PBEsol gives the band of the symmetric Mo-Cl stretch of Cl bonded to Mo (mixed with the Mo-S stretch of SH bonded to Mo; one mode per cell) at the reacting site after the step O-MoCl4* + H2S → O-MoCl3(SH)* + HCl (earlier: MoCl5 binds at O-H and loses Cl as HCl) on alpha-cristobalite SiO₂ (101) surface carrying 4.9 × 10¹⁴ single silanols/cm² (A_cell = 1.6 nm²) (remark: the product may have lower forms) a ⟨d⟩ of the stretching bonds of 2.255 Å.
r2SCAN+rVV10 predicts that the band of the symmetric Mo-O stretch of O bonded to In and Mo (one mode per cell) at the reacting site after the step MoO2Cl2 → MoO2Cl* + Cl* on pristine bixbyite In₂O₃(111) (A_cell = 1.8 nm²) (remark: other bonds also changed, which the equation doesn't show; the product may have lower forms) has a ⟨d⟩ of the stretching bonds of 1.738 Å.
rev-vdW-DF2 predicts that the band of the O-H stretch of OH bonded to two Hf (the lower in wavenumber of 2 such; one mode per cell) at the reacting site before the step O-H* + O-HfCl3* → (O)2HfCl2* + HCl (earlier: HfCl4 binds at O-H and loses Cl as HCl) on a-HfO₂ (6.7 OH/nm²) (A_cell = 1.2 nm²) (remark: one small patch, and a learned potential made the glass) has a ⟨d⟩ of the stretching bonds of 0.976 Å.
rev-vdW-DF2 gives the band of the C-O stretch of CO bonded to Ni (one mode per cell) at the reacting site after the step Ni(CO)4 → Ni(CO)3* + CO* on clean Rh(111) (A_cell = 1.0 nm²) (remark: the product may have lower forms) a ⟨d⟩ of the stretching bonds of 1.146 Å.
r2SCAN+rVV10 predicts that the band of the Ga-O stretch of O bonded to Ga and Si (mixed with the symmetric Si-O stretch of O bonded to Ga and Si; the lower in wavenumber of 2 such; one mode per cell) at the reacting site after the step O-H* + O-SiMe2(NMe2)* → (O)2SiMe2* + HNMe2 (earlier: SiMe2(NMe2)2 binds at O-H and loses NMe2 as HNMe2) on amorphous InGaZnO4 with 6.9 OH per nm² (1.2 nm² cell) (remark: one small patch, and a learned potential made the glass; the product may have lower forms) has a ⟨d⟩ of the stretching bonds of 1.808 Å, a bond-parallel Cartesian force constant k∥ between the two bonded atoms of 16.4 eV/Å² and a weight of the assigned motion in the band of 60 %.
r2SCAN+rVV10 gives the band of the C-H stretch of CH3 bonded to Al and Ru (the higher in wavenumber of 2 such; one mode per cell) at the reacting site after the step AlMe3 → AlMe2* + Me* on Ru(0001), with a quarter layer of O in hcp hollows (2×2) (A_cell = 1.0 nm²) (remark: the product may have lower forms) a ⟨d⟩ of the stretching bonds of 1.099 Å and a bond-parallel Cartesian force constant k∥ between the two bonded atoms of 29.2 eV/Å².
PBEsol predicts that the band of the antisymmetric N-H stretch of weakly hydrogen-bonded NH2 bonded to Hf and Si (one mode per cell) at the reacting site before the step N-Hf(NH2)(NEtMe)2* + NH3 → N-Hf(NH2)2(NEtMe)* + HNEtMe (earlier: Hf(NEtMe)4 binds at N-H and loses NEtMe as HNEtMe, then NH3 replaces the grafted group's NEtMe with NH2, releasing HNEtMe) on β-Si3N4(0001) with 6.0 NH2 and 6.0 NH per nm² (1.5 nm² cell) has a ⟨d⟩ of the stretching bonds of 1.026 Å.
PBEsol predicts that the band of the Hf-Cl stretch of Cl bonded to Hf (the lower in wavenumber of 2 such; one mode per cell) at the reacting site after the step N-H* + HfCl4 → N-HfCl3* + HCl on Si(100)-(2×1) with coadsorbed NH₂ and H (one pair per dimer, all NH₂ along one edge of the dimer row) (A_cell = 1.2 nm²) (remark: the product may have lower forms) has a ⟨d⟩ of the stretching bonds of 2.403 Å.
PBEsol gives the band of the Hf-O stretch of O bonded to Ge and Hf (mixed with the motion of the slab's own bonds; Ge-O stretch of O bonded to Ge and Hf; 2 modes per cell) at the reacting site after the step O-H* + Hf(NEtMe)4 → O-Hf(NEtMe)3* + HNEtMe on Ge(100)-(2×1) with coadsorbed OH and H (one pair per dimer, all OH along one edge of the dimer row) (A_cell = 1.3 nm²) (remark: the product may have lower forms) a ⟨d⟩ of the stretching bonds of 1.950 Å.
PBEsol gives the band of the Si-O stretch of OH bonded to Si (mixed with the motion of the slab's own bonds; bend of OH bonded to Si; 2 modes per cell) at the reacting site after the step O-H* + HfCl4 → O-HfCl3* + HCl on Si₀.₅Ge₀.₅(100) decorated with OH on each dimer's Si atom and H on its Ge atom, zigzag along the row (A_cell = 1.2 nm²) (remark: one random arrangement of the alloy; the product may have lower forms) a ⟨d⟩ of the stretching bonds of 1.662 Å.
rev-vdW-DF2 predicts that the band of the antisymmetric Si-C stretch of CH3 bonded to Si (mixed with the rock of CH3 bonded to Si; 2 modes per cell) at the reacting site after the step O-H* + SiMe3(NMe2) → O-SiMe3* + HNMe2 on OH-terminated wurtzite ZnO(0001) (5.6 bridging OH nm⁻²) (A_cell = 1.1 nm²) (remark: the slab has an unscreened polarization field; the product may have lower forms) has a ⟨d⟩ of the stretching bonds of 1.890 Å.
rev-vdW-DF2 predicts that the band of the O-C stretch of CH2 bonded to two Mo and O (one mode per cell) at the reacting site after the step OMe* → H2C=O* + H* (earlier: OMe is adsorbed alone) on clean Mo(110) (A_cell = 1.1 nm²) (remark: the product may have lower forms) has a ⟨d⟩ of the stretching bonds of 1.437 Å.